Simulation summary

Task: estimate the PET-MAD-S 1.6 (machine-learned potential) result for C<sub>3</sub>Si<sub>2</sub>Ti (space group P3m1, trigonal) (20 GPa).
Answer: cell volume per atom 9.9 A^3/atom